formula; space group; method; result
In4AlGaN6; Cm; DFT-PBE; "average distance from Al to its 4 nearest neighbors 1.948 Å; average distance from Ga to its 4 nearest neighbors 1.995 Å"
Eu2Pt2Al5Ga; Amm2; DFT-PBEsol; average distance from Al to its 4 nearest neighbors 2.595 Å
ordered In0.25Al0.25Ga0.5Sb; Pmm2; DFT-PBE; average distance from Al to its 4 nearest neighbors 2.703 Å
In2AlGa3Sb2As4; C2; DFT-r2SCAN; "average distance from Al to its 4 nearest neighbors 2.567 Å; average distance from Ga to its 4 nearest neighbors 2.525 Å"
In2AlSb3; Pm; DFT-r2SCAN; average distance from Al to its 4 nearest neighbors 2.706 Å
ordered Al0.75In0.25P0.25As0.75; Amm2; DFT-PBEsol; average distance from Al to its 4 nearest neighbors 2.453 Å
AlIn5P5As; P1; DFT-PBE; average distance from Al to its 4 nearest neighbors 2.429 Å
In2AlGaPAs3; Pmm2; DFT-PBEsol; average distance from Al to its 4 nearest neighbors 2.467 Å
In2AlP2As; Cm; DFT-PBE; average distance from Al to its 4 nearest neighbors 2.454 Å